Within r2SCAN+rVV10, Sn-doped polar orthorhombic ZrO₂ (Pca2₁) with Sn on 6.25% of cation sites ((111) layer biaxially strained by -2%, one Zr₃₀Sn₂O₆₄ quasirandom cell, no configurational averaging) is found to have a mean Born effective charge on Sn atoms of 4.64 e, a mean Born effective charge on Zr atoms of 5.36 e and a mean Born effective charge on O atoms of -2.66 e.